Simulation summary

According to r2SCAN+rVV10, PbZr2SnSe2S4 [Pmn21] has a theoretical energy band gap of 1.03 eV.